First-principles data

W(110) (clean surface), surface W atom (bonded to 10 W, and to Zn of the adsorbate; level with the adsorbate-free surface's top heavy atom; one of 4 alike) beside the adsorbed product of the step ZnEt* → Zn* + Et* (earlier: ZnEt2 dissociates at its bond to Et), adsorption density 0.88 nm⁻² | r2SCAN ΔSCF on r2SCAN+rVV10 geometries (remark: its lab check passed, but had no case like this; the product may have lower forms) | core-level W 4f7/2 binding energy (from the Fermi level, calibrated to one measured line): 31.00 eV | core-level W 4f7/2 binding-energy shift (relative to the substrate's own line): -0.39 eV | initial-state part of the W 4f7/2 shift (relative to the substrate's own line): -0.28 eV | final-state (screening) part of the W 4f7/2 shift (relative to the substrate's own line): -0.11 eV